r2SCAN gives In<sub>2</sub>GaSn<sub>3</sub> (Cmmm) a ħω_p of 8.71 eV, a root-mean-square Fermi velocity of 12.6 ×10⁵ m/s, an interconnect figure of merit ρλ of 8.64 ×10⁻¹⁶ Ω m², an ω<sub>p</sub>,min of 7.58 eV, a max. plasma freq. of 9.50 eV and a ρλ product along the best axis of 7.27 ×10⁻¹⁶ Ω m². r2SCAN predicts that Ba4Sr3 (P6/mmm) has a ħω_p of 1.33 eV, a root-mean-square Fermi velocity of 2.21 ×10⁵ m/s, an interconnect figure of merit ρλ of 70.2 ×10⁻¹⁶ Ω m², an ω<sub>p</sub>,min of 1.15 eV, a max. plasma freq. of 1.62 eV and a ρλ product along the best axis of 48.1 ×10⁻¹⁶ Ω m². r²SCAN+rVV10 gives CaSnSb (Cmcm) a ħω_p of 5.71 eV, a root-mean-square Fermi velocity of 8.92 ×10⁵ m/s, an interconnect figure of merit ρλ of 14.6 ×10⁻¹⁶ Ω m², an ω<sub>p</sub>,min of 5.13 eV, a max. plasma freq. of 6.69 eV and a ρλ product along the best axis of 11.3 ×10⁻¹⁶ Ω m². r2SCAN predicts that La4ScZn (P4/mmm) has a ħω_p of 3.38 eV, a root-mean-square Fermi velocity of 3.71 ×10⁵ m/s, an interconnect figure of merit ρλ of 17.0 ×10⁻¹⁶ Ω m², an ω<sub>p</sub>,min of 2.15 eV, a max. plasma freq. of 3.85 eV and a ρλ product along the best axis of 13.2 ×10⁻¹⁶ Ω m². r2SCAN predicts that Mn<sub>3</sub>Ru<sub>4</sub>Al (Pmmm) has a ħω_p of 4.05 eV, a root-mean-square Fermi velocity of 3.84 ×10⁵ m/s, an interconnect figure of merit ρλ of 12.6 ×10⁻¹⁶ Ω m², an ω<sub>p</sub>,min of 3.18 eV, a max. plasma freq. of 4.95 eV and a ρλ product along the best axis of 9.27 ×10⁻¹⁶ Ω m². r2SCAN gives BaRh12P6 (R-3m) a ħω_p of 2.42 eV, a root-mean-square Fermi velocity of 2.53 ×10⁵ m/s, an interconnect figure of merit ρλ of 22.4 ×10⁻¹⁶ Ω m², an ω<sub>p</sub>,min of 2.37 eV, a max. plasma freq. of 2.50 eV and a ρλ product along the best axis of 21.4 ×10⁻¹⁶ Ω m². r2SCAN predicts that BaLa (P4/nmm) has a ħω_p of 2.63 eV, a root-mean-square Fermi velocity of 3.29 ×10⁵ m/s, an interconnect figure of merit ρλ of 25.1 ×10⁻¹⁶ Ω m², an ω<sub>p</sub>,min of 2.15 eV, a max. plasma freq. of 2.84 eV and a ρλ product along the best axis of 21.8 ×10⁻¹⁶ Ω m². r2SCAN gives V<sub>2</sub>Re (I4/mmm) a ħω_p of 5.95 eV, a root-mean-square Fermi velocity of 6.52 ×10⁵ m/s, an interconnect figure of merit ρλ of 9.39 ×10⁻¹⁶ Ω m², an ω<sub>p</sub>,min of 5.39 eV, a max. plasma freq. of 6.20 eV and a ρλ product along the best axis of 8.66 ×10⁻¹⁶ Ω m².